Simulation summary

We ran Boltzmann equation in PET-MAD (on a structure that the potential relaxed and DFT didn't) on Na2TlYO4 (P2/m) (temperature: 300) and found that its Λ at κ_cum/κ_L = 0.5 (MLP-based phonon BTE, 300 K) is 14.5 nm. We ran DFT-r2SCAN on F2Na2O5Ta2 (#46) and found that its formation energy per atom is -3.05 eV per atom.